With r²SCAN, we obtain for La3Ni2B14 [I4/mmm] a crystallographic density Dx of 5.57 g/cm^3, an energy above the lowest-energy combination of other phases of 91 meV/atom, a crystal binding energy relative to isolated atoms of 6.19 eV/atom and a D(EF) of 0.28 per eV per atom. Calculations on Li3V4O8 [C2/m, #12] with r2SCAN+U yield a crystallographic density Dx of 4.10 g/cm^3 and an energy above the lowest-energy combination of other phases of 43 meV/atom. With r²SCAN, we obtain for SmMoO4Cl [C2/m, #12] a crystallographic density Dx of 4.52 g/cm^3 and an energy above the lowest-energy combination of other phases of -24 meV/atom. With r²SCAN, we obtain for Ca6Y7Sb3O24 [P-1, #2] a crystallographic density Dx of 5.01 g/cm^3, an energy above the lowest-energy combination of other phases of 42 meV/atom and a crystal binding energy relative to isolated atoms of 6.06 eV/atom. Calculations on NiRuSe4 [P21/c] with r²SCAN yield a crystallographic density Dx of 7.30 g/cm^3, an energy above the lowest-energy combination of other phases of 8 meV/atom and a crystal binding energy relative to isolated atoms of 3.93 eV/atom. Calculations on AgInS2 [R-3m, #166] with r²SCAN yield a crystallographic density Dx of 5.97 g/cm^3, an energy above the lowest-energy combination of other phases of 44 meV/atom and a crystal binding energy relative to isolated atoms of 3.33 eV/atom. Experimentally, AgInS2 (chalcopyrite, I-42d) has a density of 5 g/cm³ (X-ray). Calculations on chalcopyrite CuGaSe2 with r²SCAN yield a crystallographic density Dx of 5.54 g/cm^3, an energy above the lowest-energy combination of other phases of -61 meV/atom and a crystal binding energy relative to isolated atoms of 3.52 eV/atom. Measurements on it find a density of 5.57 g/cm³ (chalcopyrite, X-ray density, X-ray diffraction) and a cohesive energy of 3.456 eV per atom (mass spectrometry). With r2SCAN+U, we obtain for FeRhF6 [R-3] a crystallographic density Dx of 4.67 g/cm^3. Calculations on LiCrO2 [Cmc21] with r2SCAN+U yield a crystallographic density Dx of 4.27 g/cm^3 and an energy above the lowest-energy combination of other phases of 18 meV/atom. Calculations on half-Heusler LiMgP [F-43m] with LAK yield a crystallographic density Dx of 1.93 g/cm^3 and an energy above the lowest-energy combination of other phases of -87 meV/atom. With r²SCAN, we obtain for Cr4FeBe7 [P-3m1, #164] a crystallographic density Dx of 4.60 g/cm^3, an energy above the lowest-energy combination of other phases of 118 meV/atom, a crystal binding energy relative to isolated atoms of 3.89 eV/atom and a D(EF) of 0.34 per eV per atom. Calculations on LuTaO4 [P2/c, #13] with r²SCAN yield a crystallographic density Dx of 8.18 g/cm^3, an energy above the lowest-energy combination of other phases of 62 meV/atom and a crystal binding energy relative to isolated atoms of 7.40 eV/atom. Experiment gives LuTaO4 (phase not stated) a density of 9.75 g/cm³.